According to DFT-r2SCAN, BiGa2Pt2 [I4/mmm] has a bulk modulus of 122 GPa.
According to DFT-r2SCAN, Fe2P3Se [Pm] has a bulk modulus of 150 GPa.
At the DFT-r2SCAN level, CoLa6Ge2S14 [P3] shows a bulk modulus of 63 GPa.
According to DFT-r2SCAN, Mn4Hf3P4 [Immm] has a bulk modulus of 136 GPa.
According to DFT-r2SCAN, Bi2PdFeZr2 [I-42d] has a bulk modulus of 124 GPa.
At the DFT-r2SCAN level, RhCuNa2O4 [P2/m] shows a bulk modulus of 129 GPa.
At the DFT-r2SCAN level, Mo8Zr3Sc [R3m] shows a bulk modulus of 190 GPa.
At the DFT-r2SCAN level, Ga4Au3PtY2 [P-4m2] shows a bulk modulus of 114 GPa.
According to DFT-r2SCAN, SrB2F8 [C2/m] has a bulk modulus of 40 GPa.
At the DFT-r2SCAN level, Pd5YCa4 [P4/mmm] shows a bulk modulus of 64 GPa.
According to DFT-r2SCAN, IrUGe [Pnma] has a bulk modulus of 155 GPa.
According to DFT-r2SCAN, Ni4MgP2 [P42/mnm] has a bulk modulus of 175 GPa.
According to DFT-r2SCAN, Ni9Fe2Ta [P4/mmm] has a bulk modulus of 221 GPa.
According to DFT-r2SCAN, Pt5CoSc6 [Cmmm] has a bulk modulus of 141 GPa.
At the DFT-r2SCAN level, ZnMo2Hf3 [Cmmm] shows a bulk modulus of 145 GPa.
According to DFT-r2SCAN, Cu2Mg2Ca3P4 [P-3m1] has a bulk modulus of 71 GPa.